Simulation summary

According to r²SCAN, the (001) surface of Gd2VO2Se2 [C2/m] has a VBM depth below vacuum of 3.6 eV.
According to r²SCAN, chalcopyrite MgSiAs2(110) [I-42d, no. 122] has a VBM depth below vacuum of 5.5 eV.